Calculated properties

In-Ga-Zn oxide (amorphous, 3:1:1 metal atomic ratio), In atom (bonded to 6 O; 3.75 Å from the defect) at an O vacancy holding two H (charge 0; as two H on metals; the missing O was bonded to 2 In and 1 Ga; nearest metals In at 1.8 Å, Ga at 2.0 Å, In at 2.9 Å, Zn at 3.1 Å and In at 3.3 Å)
functional: DFT-r2SCAN
remark: not checked against measurements; a learned potential made the glass; includes a lasting rearrangement of the glass; with the core hole its sign may differ
In 1s binding energy shift without final-state effects, relative to the In average in the defect-free film: 0.55 eV
initial-state ΔBE(In 1s) vs. the same atom without the defect: 0.10 eV

amorphous In-Zn-O with In:Zn = 1:1, In atom (neighbours O at 2.07, 2.10, 2.11, 2.13 and 2.24 Å; nearest metal In at 3.07 Å), non-defective cell, melt-quench realization 6
functional: DFT-r2SCAN
remark: not checked against measurements; a learned potential made the glass
In 1s binding energy shift without final-state effects, relative to the In average in the defect-free film: -0.24 eV

amorphous In-Ga-O with In:Ga = 1:1, In atom (bonded to 5 O and 1 H; to 5 O without the defect; 2.02 Å from the defect) at an O vacancy with one H 2.4 Å away (charge -1; as H on metal; the missing O was bonded to 1 In and 2 Ga; the metals nearest to the vacant site are Ga at 1.3 Å, In at 1.9 Å, Ga at 2.2 Å, Ga at 3.6 Å and In at 3.6 Å)
functional: DFT-r2SCAN
remark: not checked against measurements; a learned potential made the glass; metals trap two of the electrons, and in HSE06 such forms are almost never as stable as charge +1; without the cell's charged background, about 0.2 eV higher per unit of positive charge; with the core hole its sign may differ
In 1s binding energy shift without final-state effects, relative to the In average in the defect-free film: 0.18 eV
initial-state ΔBE(In 1s) vs. the same atom without the defect: -0.09 eV

amorphous InGaZnO4 (cooled at 270 K/ps), In atom (bonded to 5 O; 3.90 Å from the defect) at an O vacancy with one H 2.1 Å away (charge -1; as H on metal; the missing O was bonded to 1 Ga and 3 Zn; the metals nearest to the vacant site are Ga at 1.7 Å, Zn at 1.8 Å, Zn at 2.0 Å, Zn at 2.6 Å and Zn at 2.7 Å)
functional: DFT-r2SCAN
remark: not checked against measurements; a learned potential made the glass; it may ionize in a larger cell; metals trap two of the electrons, and in HSE06 such forms are almost never as stable as charge +1; includes a lasting rearrangement of the glass; without the cell's charged background, about 0.2 eV higher per unit of positive charge; with the core hole its sign may differ
In 1s binding energy shift without final-state effects, relative to the In average in the defect-free film: -0.27 eV
initial-state ΔBE(In 1s) vs. the same atom without the defect: -0.38 eV

amorphous In-Zn-O with In:Zn = 2:1, In atom (bonded to 6 O; 3.80 Å from the defect) (the lower in shift of 2 such) at an O vacancy holding one H (charge +1; as H on metal; the missing O was bonded to 3 In; nearest metals In at 2.0 Å, In at 2.3 Å, In at 3.4 Å, In at 3.6 Å and In at 3.8 Å)
functional: DFT-r2SCAN
remark: not checked against measurements; a learned potential made the glass; without the cell's charged background, about 0.2 eV higher per unit of positive charge; with the core hole its sign may differ
In 1s binding energy shift without final-state effects, relative to the In average in the defect-free film: -0.42 eV
initial-state ΔBE(In 1s) vs. the same atom without the defect: 0.03 eV

amorphous In-Ga-Zn oxide (In:Ga:Zn = 4:2:3), In atom (with a share of the trapped electrons; neighbours O at 2.13, 2.17 and 2.25 Å; nearest metal In at 2.95 Å; 1.88 Å from the defect) at an O vacancy with one H 3.5 Å away (charge -1; as H on metal; the missing O was bonded to 3 In and 1 Zn; the metals nearest to the vacant site are In at 1.9 Å, In at 2.2 Å, In at 2.2 Å, In at 2.4 Å and Zn at 2.9 Å)
functional: DFT-r2SCAN
remark: not checked against measurements; a learned potential made the glass; it may ionize in a larger cell; metals trap two of the electrons, and in HSE06 such forms are almost never as stable as charge +1; without the cell's charged background, about 0.2 eV higher per unit of positive charge; with the core hole its sign may differ
In 1s binding energy shift without final-state effects, relative to the In average in the defect-free film: 0.18 eV
initial-state ΔBE(In 1s) vs. the same atom without the defect: -0.01 eV

amorphous In-Zn-O with In:Zn = 5:1, In atom (with a share of the trapped electrons; neighbours O at 2.16, 2.26, 2.26 and 2.37 Å; H at 2.21 Å; nearest metal In at 2.77 Å; 1.86 Å from the defect) at an O vacancy holding one H (charge -1; as H on metal; the missing O was bonded to 4 In; nearest metals In at 1.9 Å, In at 2.0 Å, In at 2.3 Å, In at 2.9 Å and Zn at 3.7 Å)
functional: DFT-r2SCAN
remark: not checked against measurements; a learned potential made the glass; it may ionize in a larger cell; metals trap two of the electrons, and in HSE06 such forms are almost never as stable as charge +1; without the cell's charged background, about 0.2 eV higher per unit of positive charge; with the core hole its sign may differ
In 1s binding energy shift without final-state effects, relative to the In average in the defect-free film: 0.53 eV
initial-state ΔBE(In 1s) vs. the same atom without the defect: 0.17 eV

amorphous In-Zn oxide (In:Zn = 1:3), In atom (bonded to 5 O; 3.91 Å from the defect) at an O vacancy holding one H (charge +1; as H on metal; the missing O was bonded to 1 In and 3 Zn; nearest metals Zn at 1.8 Å, Zn at 2.0 Å, In at 2.4 Å, Zn at 2.5 Å and Zn at 3.0 Å)
functional: DFT-r2SCAN
remark: not checked against measurements; a learned potential made the glass; without the cell's charged background, about 0.2 eV higher per unit of positive charge; with the core hole its sign may differ
In 1s binding energy shift without final-state effects, relative to the In average in the defect-free film: -0.01 eV
initial-state ΔBE(In 1s) vs. the same atom without the defect: 0.17 eV

In-Ga-Zn oxide (amorphous, 2:1:2 metal atomic ratio), In atom (bonded to 6 O; 3.72 Å from the defect) at interstitial H (charge -1; as a hydroxyl; nearest metals In at 2.7 Å, Zn at 2.7 Å, Zn at 2.7 Å, Ga at 2.9 Å and Zn at 3.0 Å)
functional: DFT-r2SCAN
remark: not checked against measurements; a learned potential made the glass; metals trap two of the electrons, and in HSE06 such forms are almost never as stable as charge +1; includes a lasting rearrangement of the glass; without the cell's charged background, about 0.2 eV higher per unit of positive charge; with the core hole its sign may differ
In 1s binding energy shift without final-state effects, relative to the In average in the defect-free film: -0.11 eV
initial-state ΔBE(In 1s) vs. the same atom without the defect: -0.17 eV

amorphous In-Ga-O with In:Ga = 1:2, In atom (bonded to 6 O; 3.26 Å from the defect) at interstitial H (charge +1; as a hydroxyl; nearest metals Ga at 2.4 Å, Ga at 2.5 Å, In at 2.6 Å, Ga at 2.9 Å and In at 3.3 Å)
functional: DFT-r2SCAN
remark: not checked against measurements; a learned potential made the glass; includes a lasting rearrangement of the glass; without the cell's charged background, about 0.2 eV higher per unit of positive charge; with the core hole its sign may differ
In 1s binding energy shift without final-state effects, relative to the In average in the defect-free film: -0.22 eV
initial-state ΔBE(In 1s) vs. the same atom without the defect: 0.01 eV

In-Ga-Zn oxide (amorphous, 1:4:1 metal atomic ratio), In atom (bonded to 5 O; 3.46 Å from the defect) at interstitial H (charge -1; as H on metal; nearest metals Ga at 1.6 Å, Zn at 2.7 Å, Ga at 3.1 Å, Ga at 3.2 Å and Zn at 3.3 Å)
functional: DFT-r2SCAN
remark: not checked against measurements; a learned potential made the glass; usually not the lowest form at this charge; without the cell's charged background, about 0.2 eV higher per unit of positive charge; with the core hole its sign may differ
In 1s binding energy shift without final-state effects, relative to the In average in the defect-free film: 0.35 eV
initial-state ΔBE(In 1s) vs. the same atom without the defect: -0.03 eV

amorphous In-Ga oxide (In:Ga = 2:1), In atom (bonded to 5 O and 1 H; to 6 O without the defect; 2.30 Å from the defect) at an O vacancy holding two H (charge +2; as one H on metal and a hydroxyl; the missing O was bonded to 2 In and 2 Ga; nearest metals Ga at 1.9 Å, In at 2.2 Å, In at 2.3 Å, Ga at 3.3 Å and Ga at 3.5 Å)
functional: DFT-r2SCAN
remark: not checked against measurements; a learned potential made the glass; without the cell's charged background, about 0.2 eV higher per unit of positive charge; with the core hole its sign may differ
In 1s binding energy shift without final-state effects, relative to the In average in the defect-free film: 0.51 eV
initial-state ΔBE(In 1s) vs. the same atom without the defect: 0.61 eV